Calculated properties

transition-state theory on rev-vdW-DF2//r2SCAN+rVV10 gives the reaction O-H* + Hf(NMe2)4 → O-Hf(NMe2)3* + HNMe2 (Hf(NMe2)4 = tetrakis(dimethylamido)hafnium) at a full inhibitor layer of acetic acid (bound by AcOH + OH* → C2H3O2* + H2O; 4.1 per nm²), less one molecule per cell, on Mo native oxide, modeled as a-MoO₃ with 4.1 OH/nm² (10 Pa gas pressure, 1.46 nm² cell) (remark: not checked against measurements; a structure isn't fully relaxed; from a constrained structure, not a true saddle; one patch of a glass that a learned potential made; the reference layer relaxed to a lower form; the true top may be higher; with estimated vibrations) a log10 of the reaction probability per collision (250 °C) of 0.0. transition-state theory with Eckart tunneling on ωB97M-V//ωB97X-D3(BJ) gives SiHCl₃ + HI → SiHCl₂I + HCl (gas-phase protonolysis) (remark: this method missed its lab check on rates) a log10 of the reaction probability per collision (100 °C, high-pressure limit) of -27.3, a log10 of the reaction probability per collision (200 °C, high-pressure limit) of -22.2, a log10 of the reaction probability per collision (300 °C, high-pressure limit) of -18.9 and a log10 of the reaction probability per collision (400 °C, high-pressure limit) of -16.6.